Formula	Symmetry	Case	Functional	Remark	Surface energy σ [J/m2]	observed
CoNi2Zn	R-3m	(10-10) slab, 5.8 Å film	r2SCAN meta-GGA	-	2.00	-
V9Ir	C2/m	(100) surface, 6.0 Å film	GGA-PBEsol	-	3.55	-
Al5GaMn4	C2/m	(100) slab, 11.8 Å film	r2SCAN+rVV10	doubtful: it includes the strain energy of another functional's geometry	1.90	-
Fe3Ni2Pt	Pmma	(100) slab, 7.3 Å film	r2SCAN meta-GGA	doubtful: it includes the strain energy of another functional's geometry	2.41	-
ceria (CeO2)	Fm-3m	(111) surface, 9.3 Å film	SevenNet-l3i5+D3(BJ) (machine-learned potential)	-	0.97	CeO2 (Fm-3m): mean surface energy 1.16 J/m² (surface enthalpy, anhydrous surface, averaged over facets, calorimetry on nanoparticles)
Mo2NiRu	I4/mmm	(100) slab, 3.8 Å film	HISS	doubtful: it includes the strain energy of another functional's geometry	3.03	-
yttrium monocarbide (YC)	C2/m	(010) slab, 7.0 Å film	SevenNet-l3i5 (machine-learned potential)	-	0.95	-
GeLa2Ni3	P-6m2	(11-20) slab, 4.1 Å film	r2SCAN meta-GGA	-	1.32	-